compound, case, method, remark, result
reaction Ru(C6H6)(chd)* → Ru(cyclo[CH2CHCHCHCHCH])(C6H6)* + H* on Ru(0001) precovered with 10.1 H per nm², "1.59 nm² cell, chd: 1,3-cyclohexadiene", RPBE//rev-vdW-DF2, "the search may have missed a lower arrangement of the layer; the reactant is unbound in this method, so this means little", activation barrier from the adsorbed reactant 0.80 eV
monoclinic HfO2(-111) hydroxylated to 2.3 bridged and 2.3 terminal OH groups/nm², "surface O atom (bonded to H and Hf, and to Zn of the adsorbate; accepting an H bond from O; level with the adsorbate-free surface's top heavy atom) beside intact adsorbed ZnEt2, θ = 0.76 nm⁻²", r2SCAN ΔSCF on r2SCAN+rVV10 geometries, "its lab check passed, but had no case like this", "core-level O 1s binding energy (from the vacuum level of the adsorbate-free surface, calibrated to one measured line) 536.61 eV; core-level O 1s binding-energy shift (relative to the substrate's own line) 1.40 eV; initial-state part of the O 1s shift (relative to the substrate's own line) 0.38 eV; final-state (screening) part of the O 1s shift (relative to the substrate's own line) 1.02 eV"
non-crystalline InGaZnO4, "O atom (neighbours Ga at 1.90 Å (which has 3 O), Ga at 1.94 Å (5 O), Ga at 1.97 Å (4 O); 1.97 Å from the defect) at an O vacancy (charge +1; the missing O was bonded to 2 Ga and 1 Zn; nearest metals Ga at 1.1 Å, Zn at 2.1 Å, Ga at 2.8 Å, Ga at 3.0 Å and Ga at 3.2 Å)", HSE06 on r2SCAN geometries, a learned potential made the glass; this form is never the stable one in HSE06, net s spin on the atom (in its PAW sphere) 0.007 electrons; net p spin on the atom (in its PAW sphere) 0.066 electrons
extra Zn atom in amorphous SiOₓ with x = 1.5, averaged over the lowest-energy site in each cell, r2SCAN+rVV10 on r2SCAN geometries, not checked against measurements; the glass is a bond-switching model, transition level above valence band (+2/0) 0.40 eV
interstitial H in amorphous Ga2O3, mean over samples, HISS, "a learned potential made the glass; the activation energy is too high, to judge by measurements", long-range migration barrier from the deepest site (charge +1) 1.53 eV
"SiO2 (amorphous, ordinary density, from bond switching)", "one NH3 molecule, at the transition state in the bottleneck of one simulation cell, within a ring of 7 Si and 7 O, centered 2.33 Å from the nearest atom of the unperturbed glass, shortest contact H···O 1.99 Å", r2SCAN+rVV10, the glass is a bond-switching model, Bader charge of the molecule 0.01 e; longest bond length in the molecule 1.014 Å; largest displacement of an atom of the glass 0.34 Å; strain energy of the glass 0.37 eV
the reactant complex of the gas-phase ligand exchange ReF6 + Al(CH3)3 → Re(CH3)F5 + Al(CH3)2F, doublet, r2SCAN-D4//ωB97X-D3(BJ), not checked against measurements; strong spin-orbit coupling is left out, enthalpy at 298 K relative to the separated reactants -34.9 kJ/mol
the reaction Rh(C2H4)2(Cp)* → Rh(cyclo[CCHCHCHCH])(C2H4)2* + H* on Rh(111) precovered with 3.8 NH per nm², 1.57 nm² cell, rev-vdW-DF2, this method missed its lab check on clean surfaces' barriers, "activation barrier from the adsorbed reactant 0.58 eV; energy of the transition state less that on the clean surface, both relative to the gas 0.50 eV"
dipolar dissociation (DD) channel e⁻ + Ti(O)H2 → H⁻ + [Ti(O)H]⁺ + e⁻ (gas phase), -, CCSD(T)//ωB97X-D3(BJ), not checked against measurements; some of this molecule's thresholds have a large triples correction, thermochemical threshold energy at 0 K 9.58 eV
gas-phase dissociative ionization e⁻ + Sn(vinyl) → Sn⁺ + C2H3 + 2 e⁻, -, PBE0-D3(BJ)//ωB97X-D3(BJ), not checked against measurements, thermochemical threshold energy at 0 K 9.76 eV
cleavage of the Fe(C4H6)–CO bond in gas-phase Fe(C4H6)(CO), ligand: butadiene, B2GP-PLYP-D3(BJ)//ωB97X-D3(BJ), not checked against measurements, bond dissociation energy at 0 K 1.96 eV
the (101) surface of rutile (P42/mnm) SnO2, "bare, lowest termination found", r2SCAN+rVV10, not checked against measurements, surface energy 1.93 J/m²
extra N atom at an interstitial site in a stack of monoclinic HfO2(001) between TiN(111) electrodes, "1.4 Å from the outermost atomic plane of the electrode at interface 1, 6.3×10¹³ cm⁻²", DFT-r2SCAN, one site in one model; not checked against measurements, formation energy at the electrode's Fermi level (against N2 molecules) -3.24 eV
the aqueous equilibrium [B(OH)3] + C2H5NO2 ⇌ [B(C2H4NO2)(OH)2] + H2O, "ligand, in any protonation state: glycinate", r2SCAN-D4/SMD//B3LYP-D4 with 12 explicit outer waters, "not checked against measurements, and ωB97M-V/SMD's mean absolute error on binding constants is 1.8 log units", log10 of the equilibrium constant at 25 °C -4.6
scission of surface-bound CH2C(CH2)NCCH2 into surface-bound CH2C(CH2)N and CH2C on the Al termination of θ-CuAl2(001), -, harmonic transition-state theory on r2SCAN+rVV10//rev-vdW-DF2, the same calculation in rev-vdW-DF2 missed its lab check on barriers; the surface itself rearranges, "log10 of the forward rate constant in s⁻¹ (200 °C) -1.0; log10 of the forward rate constant in s⁻¹ (300 °C) 1.4; log10 of the forward rate constant in s⁻¹ (400 °C) 3.2; log10 of the backward rate constant in s⁻¹ (300 °C, per site at unit coverages) -5.3"
two-atom system of uncharged Sr and Sn in free space, "lowest state found, head-on (180° c.m. scattering), c.m. energies", scalar-relativistic MP2, not checked against measurements, distance of closest approach (at 1 eV) 2.425 Å; distance of closest approach (at 3 eV) 2.211 Å; distance of closest approach (at 10 eV) 1.855 Å; distance of closest approach (at 30 eV) 1.545 Å; distance of closest approach (at 100 eV) 1.214 Å; distance of closest approach (at 300 eV) 0.940 Å
clean Ge(001)-2x1 with its in-plane lattice constant changed by +1.5%, "reaction BH3(g) → BH2* + H* (dissociative adsorption) at the two atoms of one dimer (bare Ge and bare Ge), 2.64 nm² slab cell", RPBE//r2SCAN+rVV10, r2SCAN+rVV10 missed its lab check on barriers; other bonds change too, reverse barrier 0.19 eV
one Fe atom on free-standing monolayer 1H-MoS2 with one S vacancy in the upper face, where it lands from below, r2SCAN+rVV10, -, Bader charge of Fe 0.78 e; Hirshfeld moment of Fe 2.76 μB; net spin moment 2 μB; shortest Fe-S distance 2.24 Å; shortest Fe-Mo distance 2.82 Å
excess Ru atom in non-crystalline Y2Si2O7, "q = +2, mean over supercells", DFT-r2SCAN, a learned potential made the glass, Bader charge of Ru (at the transition state of migration) 1.04 e; net spin moment (at the transition state of migration) 2 μB; distance from Ru to its nearest atom (at the transition state of migration) 1.99 Å; strain energy of the glass (at the transition state of migration) 3.65 eV
"cleavage of fluorine from surface-bound AlHF, with AlH and F both staying adsorbed, on RuAl(100) terminated by aluminum", -, harmonic transition-state theory on RPBE//rev-vdW-DF2, -, "log10 of the forward rate constant in s⁻¹ (200 °C) 7.4; log10 of the forward rate constant in s⁻¹ (300 °C) 8.4; log10 of the forward rate constant in s⁻¹ (400 °C) 9.1; log10 of the backward rate constant in s⁻¹ (300 °C, per site at unit coverages) 8.8"
Hf(NMe2)4 adsorbed on β-Si3N4(0001) with 6.0 OH and 6.0 NH per nm², "not dissociated, surface concentration 0.67E14 cm-2", r2SCAN+rVV10, "the surface is metastable, as it has a lower form; at best metastable, as a reacted form is lower in r2SCAN+rVV10", "shortest hydrogen bond (O-H···N, from the surface's H to the acceptor) 1.77 Å; largest change in Hf-N bond length on adsorption -0.032 Å; largest change in C-N bond length on adsorption 0.017 Å"
"non-polar orthorhombic (Pbcn) HfO2 with Ce on 6.25% of the cation sites, with the dopants filling adjacent cation planes in turn, normal to the polar phase's c axis", fully relaxed Hf30Ce2O64 supercell, r2SCAN+rVV10, -, volume per cation site 36.76 Å³
"indium gallium oxide (amorphous, 1 In per 5 Ga)", "O atom (neighbours Ga at 1.87 Å (which has 4 O), Ga at 1.89 Å (4 O), In at 2.11 Å (5 O); 2.23 Å from the defect) at an O vacancy (charge 0; the missing O was bonded to 3 Ga; nearest metals Ga at 1.5 Å, Ga at 1.6 Å, Ga at 2.3 Å, In at 3.1 Å and Ga at 3.4 Å)", DFT-r2SCAN, such values missed their lab check; a learned potential made the glass, quadrupole coupling C_Q of ¹⁷O 5.66 MHz; field-gradient asymmetry η 0.71
"cleavage of hydrogen from surface-bound AlHBr, with AlBr and H both staying adsorbed, on Al3Ti(110) terminated by aluminum", -, r2SCAN+rVV10//rev-vdW-DF2, this method puts whole depositions too far uphill, reaction energy (each species adsorbed separately) 0.07 eV